binary-encounter-Bethe (BEB) theory on G0W0 levels//ωB97X-D3(BJ) run on gaseous MnCp, name: (cyclopentadienyl)manganese (remark: not checked against measurements) finished: electron-impact total ionization cross section (TICS) at 8 eV = 0.238 Å², electron-impact total ionization cross section (TICS) at 10 eV = 1.12 Å², electron-impact total ionization cross section (TICS) at 12 eV = 2.14 Å², electron-impact total ionization cross section (TICS) at 15 eV = 3.94 Å², electron-impact total ionization cross section (TICS) at 20 eV = 7.16 Å², electron-impact total ionization cross section (TICS) at 30 eV = 11.7 Å²
HSE06 hybrid DFT run on quartz (silicon(IV) oxide) (No. 154), tin replacing silicon paired with tin replacing silicon (Sn_Si–Sn_Si), charge -1, spin 1/2, about C1 symmetry, nucleus: O with 1 Si at 1.59 Å and 1 Sn at 1.95 Å, 3.04 Å from the atom with the most spin (remark: a lower, rearranged state exists) finished: PAW-sphere p spin population of the atom = 0.007 electrons
r2SCAN meta-GGA run on amorphous In-Ga-Zn oxide (In:Ga:Zn = 1:3:6), O atom (bonded to 2 Ga and 1 Zn; 3.97 Å from the defect) at interstitial H (charge -1; as H on metal; nearest metals Zn at 1.7 Å, Ga at 1.7 Å, Zn at 2.5 Å, Zn at 2.9 Å and Zn at 3.1 Å) (remark: such values missed their lab check; a learned potential made the glass; usually not the lowest form at this charge) finished: ¹⁷O quadrupolar coupling constant C_Q = 4.26 MHz, quadrupolar asymmetry parameter η_Q = 0.70
r2SCAN meta-GGA run on N on O's site near the interface of SiO2 on the polar faces of Al0.25Ga0.75N, 5.6 Å into the amorphous SiO2 from interface 1, the metal face, (0001), of Al0.25Ga0.75N against SiO2, at a site bonded to 2 Si, Fermi level at the VBM of Al0.25Ga0.75N, against N2 molecules and O2 molecules (remark: one site in one model; not checked against measurements) finished: formation energy for a defect charge of +1 = 5.14 eV, formation energy for a defect charge of 0 = 4.98 eV, formation energy for a defect charge of -1 = 6.97 eV
HSE06 hybrid DFT run on theta-aluminum(III) oxide, silicon replacing aluminum paired with interstitial hydrogen (Si_Al–Hᵢ), charge +1, spin 1/2, on the Al site with 4 O at a mean 1.77 Å, about C1 symmetry, nucleus: O with 1 H at 1.41 Å and 3 Al at 1.80 to 1.94 Å, 1.41 Å from the atom with the most spin (remark: this charge is never the stable one) finished: oxygen-17 hyperfine interaction tensor eigenvalue closest to zero = -116 MHz, ¹⁷O A-tensor eigenvalue of intermediate magnitude = -116 MHz, largest-magnitude principal value of the ¹⁷O hyperfine tensor = -214 MHz, A_iso^core(¹⁷O) = 25.7 MHz
DFT-LDA run on polar orthorhombic (Pca21) Hf0.5Zr0.5O2 with Se on 3.12% of the anion sites, stress-free, one quasi-random Hf16Zr16O62Se2 cell, uniform polarization reversal with the polar and spacer layers swapping roles (remark: not checked against measurements) finished: total energy change on polarization reversal with the dopant configuration frozen = 48.5 meV per formula unit, P_s = ΔP/2 along the c axis = 62.4 μC/cm²
optB88-vdW//rev-vdW-DF2 run on reaction Ir(Me-amd)(CO)₂* → Ir(CH₃NC(CH₃)NCH₂)(CO)₂* + H* on Ir(111) precovered with 11.2 Al per nm², 1.61 nm² cell, Me-amd: N,N'-dimethylacetamidinate (remark: the same calculation in rev-vdW-DF2 missed its lab check on clean surfaces' barriers; the barrier may be far too high, as the path may not begin at the reactant's lowest pose; the search may have missed a lower arrangement of the layer; only an estimate, as no saddle converged; it binds differently on the clean surface) finished: ΔE_a,app (covered − clean), with gas-phase reference states = 0.09 eV
rev-vdW-DF2//r²SCAN+rVV10 run on Cl-adsorbed ZrN(100) (θ = 2.4 Cl/nm², initially adsorbate-free surface), surface unit cell of 0.84 nm² finished: surface work function = 4.76 eV, change in surface work function compared with the surface before modification = 2.03 eV
r²SCAN+rVV10 run on hydroxylated m-HfO₂(1̄11) surface (OH coverage: 2.3 nm⁻² terminal, 2.3 nm⁻² bridging), band of the scissor of CH2 bonded to two C (one mode per cell) at the reacting site after the step O-H* + Ru(EtCp)(dmpd) → O-Ru(EtCp)* + Hdmpd (dmpd = 2,4-dimethylpentadienyl), 1.3 nm² supercell (remark: such values missed their lab check in r2SCAN+rVV10; the product may have lower forms) finished: harm. freq. = 1454 cm-1
r²SCAN on r²SCAN+rVV10 geometries run on β-Si3N4(10-10) with 4.5 NH2 and 4.5 NH per nm², O atom (in C5H7O2, which has no bond to the surface; bonded to C; accepting 3 H bonds from N; one of 2 alike) of reacted acetylacetone (enol) (split into C5H7O2 (with no bond to the surface) and H (on N)), coverage 0.76 per nm² (remark: other products may be lower) finished: O Bader charge (ground state) = -1.23 e, Bader charge of O with the core hole (hole charge included) = -0.73 e, adsorbate's uptake of Bader electrons in response to core ionisation (overstates the charge transfer) = 0.11, initial-state O 1s CLS range over like atoms (max − min) = 0.09 eV
r²SCAN-D4//ωB97X-D3(BJ) run on Nb(CH₃)₃Cl₂···N₂H₄ precursor complex on the gas-phase protolysis pathway to Nb(NH₂NH)(CH₃)₃Cl + HCl, spin singlet (remark: not checked against measurements) finished: H_rel (298 K, separated reactants as zero) = -55.1 kJ/mol
r²SCAN with half a core hole run on amorphous In-Ga-Zn-O (In:Ga:Zn = 1:4:1), O atom (of a hydroxyl; neighbours Ga at 1.87 Å (which has 4 O), In at 2.25 Å (6 O); H at 0.971 Å; 0.97 Å from the defect) at interstitial H (charge +1; as a hydroxyl; nearest metals Ga at 2.3 Å, In at 2.8 Å, Ga at 3.0 Å, Zn at 3.1 Å and Ga at 3.2 Å), 1 eV line broadening, absolute energy scale set by the measured peak of ZnO (remark: not checked against measurements; a learned potential made the glass; includes a lasting rearrangement of the glass) finished: O K-edge absorption cross section at the 1st of 2 peaks = 1.26 Mb, O K-edge XANES peak height (absolute cross section, 2nd of 2 peaks) = 1.54 Mb
HSE06 on r²SCAN+rVV10 geometries run on a free-standing (011) film of 8 cation layers cut from polar orthorhombic (Pca21) ZrO2, polar axis c, with 2 × (OH⁻ added on the positive face and H⁺ added on the negative face) per 38 Å² cell (remark: not checked against measurements; includes the effect of the field from its faces' net charge; the bare film is only metastable; it may have no barrier to the lower form; only metastable) finished: E(products) − E(reactants) per pair of charges put on the faces when the bare slab takes up H₂O = -1.346 eV
TASK on r²SCAN geometries run on ZnTe (F-43m) with P on 6.25% of the Te sites (1.1×10²¹ cm⁻³), periodic array of neutral dopants, at the undoped r2SCAN+rVV10 lattice, no spin-orbit coupling (remark: not checked against measurements) finished: hole Fermi energy E_v − E_F of the undoped host at equal hole density in the rigid-band approximation = 0.258 eV, density of states at the Fermi energy for a rigid-band model of the pristine host with equal hole density = 6.8e+21 per eV per cm³
PBE0-D3(BJ)//ωB97X-D3(BJ) run on gas-phase oxidative addition Ir(C2H4)Cp + CH4 → IrH(C2H4)(CH3)Cp (remark: the same calculation in ωB97M-V missed its lab check on transition metals' reaction enthalpies) finished: ΔH of reaction at 298 K = -96.8 kJ/mol
r2SCAN meta-GGA run on NiAl (nickel monoaluminide) (No. 221), vacancy-assisted scandium migration, substituting for Ni, as a complex with a vacant Ni site finished: scandium Bader net charge in the minimum-energy state = 1.28 e, μ(Sc) in the lowest-energy state = 0 Bohr magnetons, ground-state relaxation volume = 10.8 Å3, shortest Sc–Al interatomic distance in the most stable configuration = 2.65 angstrom, shortest Sc–Ni interatomic distance in the most stable configuration = 2.79 angstrom
RPBE//r²SCAN+rVV10 run on adsorbate-free GaAs(110), reaction AsH3(g) → AsH2* + H* (dissociative adsorption; AsH2 goes to the Ga atom and H to the Bi atom) at two bonded surface atoms (bare Ga and bare Bi), surface cell area 1.35 nm² (remark: not checked against measurements) finished: adsorption energy before reaction (negative if bound) = 0.00 eV, ΔE_rxn from the separated reactants to the product = 0.51 eV
B3LYP-D4/C-PCM run on intermediate in the aqueous cleavage of the Si-O bond of Si(CH3)(OH)2-OSiH3 (a cluster model of a low-k organosilicate) by acid hydrolysis with H3O⁺, 1 further explicit water, etchant at 1 mol/L, associative path; at this point: adduct finished: Si–O distance to the leaving group = 1.860 angstrom
HSE06 hybrid DFT run on galena (lead monosulfide), platinum replacing lead (Pt_Pb) finished: minimum Pt–S interatomic distance in charge state +2 = 2.43 angstrom, off-center displacement of Pt (charge state +2) = 0.01 angstrom, minimum Pt–S interatomic distance in charge state 0 = 2.39 angstrom, off-center displacement of Pt (charge state 0) = 0.01 angstrom, minimum Pt–S interatomic distance in charge state -2 = 2.29 angstrom, off-center displacement of Pt (charge state -2) = 1.74 angstrom
r2SCAN meta-GGA run on amorphous Ga2O3, O atom (bonded to 3 Ga; 3.32 Å from the defect) at interstitial H (charge +1; as a hydroxyl; nearest metals Ga at 2.4 Å, Ga at 2.5 Å, Ga at 2.7 Å, Ga at 3.0 Å and Ga at 3.5 Å) (remark: not checked against measurements; a learned potential made the glass; includes a lasting rearrangement of the glass; without the cell's charged background, about 0.2 eV higher per unit of positive charge; with the core hole its sign may differ) finished: initial-state oxygen 1s core-electron binding energy minus its mean value in the film without defects = 0.38 eV, initial-state O 1s core-level binding energy shift relative to the same atom in the defect-free structure = -0.07 eV
RPBE ΔSCF on r²SCAN+rVV10 geometries run on bare Al(111) slab, C atom (in C6H18N3Sn; bonded to 3 H and N; one of 6 alike) of reacted Sn(NMe2)4 (split into C6H18N3Sn (on Al) and C2H6N (on Al)), adsorbate coverage of 0.91 per nm² (remark: not checked against measurements; other products may be lower) finished: Fermi-referenced carbon 1s binding energy plus the adsorbate-free surface's work function, minus the 1s binding energy of carbon bonded to 3 H and N in gaseous Sn(NMe2)4 = -1.50 eV
r2SCAN meta-GGA run on amorphous In-Ga oxide (In:Ga = 1:1), O atom (bonded to 1 In and 2 Ga; 3.89 Å from the defect) at interstitial H (charge -1; as H on metal; nearest metals In at 1.7 Å, Ga at 2.7 Å, In at 2.8 Å, Ga at 2.8 Å and Ga at 3.4 Å) (remark: such values missed their lab check; a learned potential made the glass; usually not the lowest form at this charge) finished: ¹⁷O quadrupolar coupling constant C_Q = 3.96 MHz, quadrupolar asymmetry parameter η_Q = 0.53
ωB97M-V/SMD//B3LYP-D4 run on Si–N bond cleavage in SiF₃-N(SiH₃)₂ (silicon nitride cluster model) via acid hydrolysis with aqueous H₃O⁺, 1 extra explicit H2O, etchant concentration 1 mol/L, stepwise via adduct (remark: this method missed its lab check; the change with temperature is unreliable; with so few waters the barrier may be far off; ωB97M-V's Si-N barriers are far below those from measured etch rates) finished: overall free-energy barrier ΔG‡ (80 °C, largest climb from the reactants or any earlier minimum) = 96.1 kJ/mol, decadic logarithm of the Eyring–Polanyi rate per bond in s⁻¹ at 80 °C with etchant at 1 mol dm⁻³ = -1.4, overall free-energy barrier ΔG‡ (160 °C, largest climb from the reactants or any earlier minimum) = 110.0 kJ/mol, decadic logarithm of the Eyring–Polanyi rate per bond in s⁻¹ at 160 °C with etchant at 1 mol dm⁻³ = -0.3
PBEsol ΔSCF on r²SCAN geometries run on HfZrO₄ (hafnium zirconate) (No. 7), tantalum replacing hafnium paired with an oxygen-site vacancy (Ta_Hf–V_O), polar orthorhombic phase, Hf and Zr in alternate (001) planes, charge +1, on the O site with 2 Hf at 2.13 to 2.25 Å and 2 Zr at 2.13 to 2.26 Å, atom: Hf with 6 O at 2.01 to 2.23 Å, 2.3 Å from the defect (remark: such values missed their lab check, which had only other elements; the frozen core may make Hf's shifts 10 to 20% too large) finished: binding-energy shift of the Hf 4f photoemission peak from its position in the defect-free material = -0.30 eV
DFT (PBEsol) run on ruthenium(0001) carrying a quarter monolayer of oxygen in hcp hollows, (2×2), band of the skeletal bend at N bonded to two C and two Ru (mixed with the symmetric Ru-N stretch of N bonded to two C and two Ru; the higher in wavenumber of 2 such; one mode per cell) at the reacting site after the step Hf(NMe2)4 → Hf(NMe2)3* + NMe2*, 1.0 nm² supercell (remark: such values missed their lab check in r2SCAN+rVV10; the product may have lower forms) finished: harm. freq. = 540 cm-1
ωB97M-V/SMD//B3LYP-D4 run on hydrolysis of the Si-Si bond in Si(OH)₃-SiH₂SiH₃ (a cluster model of silicon) in aqueous solution, 3 additional explicit water molecules, pure water, associative pathway, not the lowest one found (remark: this method missed its lab check) finished: overall free-energy barrier ΔG‡ (25 °C, largest climb from the reactants or any earlier minimum) = 97.7 kJ/mol
r2SCAN meta-GGA run on amorphous In-Ga-Zn-O (In:Ga:Zn = 2:1:1), O atom (neighbours Zn at 1.99 Å (which has 4 O), Zn at 2.04 Å (4 O), In at 2.11 Å (4 O), In at 2.23 Å (6 O)), defect-free, melt-quenched sample 8 (remark: not checked against measurements; a learned potential made the glass) finished: initial-state oxygen 1s core-electron binding energy minus its mean value in the film without defects = 0.74 eV
r²SCAN+rVV10 on r²SCAN geometries run on germanium interstitial in amorphous SiOCN with 11% hydrogen, E_F at midgap (remark: not checked against measurements; the glass is a bond-switching model; no lower charge was tried) finished: stable charge state q = 0.00 e
r2SCAN meta-GGA run on wurtzite AlN co-doped with Zn (16.7% of cation sites) and Ti (16.7% of cation sites), 0% biaxially strained (0001) film, disorder represented by a single Al₃₂Zn₈Ti₈N₄₈ SQS, concerted polarization flip through the flat-layered hexagonal structure (remark: not checked against measurements) finished: activation barrier for ferroelectric switching = 334.9 meV per formula unit, total energy change on polarization reversal with the dopant configuration frozen = -2.2 meV per formula unit, P_s = ΔP/2 along the c axis = 128.6 μC/cm²
LC-ωPBE-D3(BJ)/SMD//B3LYP-D4 run on conversion of HOCl and Ge(SiH₃)₄ to HCl and Ge(SiH₃)₃(OSiH₃) in an aqueous medium, in pure water, 1 M undissociated molecules, continuum solvation only (remark: checked against only a few measurements) finished: ΔG at 25 °C = -310.5 kJ/mol
r²SCAN with a full core hole run on amorphous In2O3, O atom (neighbours In at 2.13 Å (which has 5 O), In at 2.14 Å (6 O), In at 2.26 Å (5 O)), defect-free, quenched sample 5, 1 eV broadening, energy scale calibrated to ZnO's measured peak (remark: such values missed their lab check; a learned potential made the glass) finished: O K-edge XANES onset energy at σ = 0.25 Mb = 530.94 eV, O K-edge XAS centroid (528–548 eV) = 538.20 eV, energy position of peak 1 of 3 in the O K-edge X-ray absorption near-edge structure = 532.9 eV, energy position of oxygen K-edge XANES peak 2 of 3 = 538.5 eV, O K-edge XANES peak position (peak 3 of 3) = 545.7 eV
r2SCAN meta-GGA run on amorphous indium gallium oxide with an atomic In:Ga ratio of 1:5, Ga atom (bonded to 4 O at 1.83 to 1.91 Å) (the higher in coupling of 2 such), defect-free, melt-quenched sample 5 (remark: such values missed their lab check; a learned potential made the glass) finished: gallium-71 quadrupolar coupling C_Q = 16.8 MHz, quadrupolar asymmetry parameter η_Q = 0.86